Computed values

Formula & Space group & Theory & Result \\
\hline
Ta2NbVS8 & Pmm2 & r2SCAN+rVV10 & electronic DOS in a window of about ±0.4 eV centered on the Fermi energy 0.300 states/eV per atom; spin polarisation near the Fermi level -33.19 %; highest spin moment of any atom 1.345 μB \\
Ti8CN & Fm-3m & DFT-HSE06 & electronic DOS in a window of about ±0.4 eV centered on the Fermi energy 0.900 states/eV per atom; modulus of rigidity (Hill average) 74.56 GPa; VRH Young's modulus 194.8 GPa; maximum zone-centre phonon frequency ω_max of the modelled cell 614.3 1/cm; energy of mixing ΔE_mix (reference states: Ti4N and Ti4C, both in space group Pm-3m) -4.618 meV atom⁻¹; isotropic Poisson ratio (VRH) 0.306 \\
ZnHg2Te3 & I212121 & DFT-HSE06 & electronic DOS in a window of about ±0.4 eV centered on the Fermi energy 0.046 states/eV per atom \\
ZrNb5C6 & P4/mmm & WC & electronic DOS in a window of about ±0.4 eV centered on the Fermi energy 0.354 states/eV per atom \\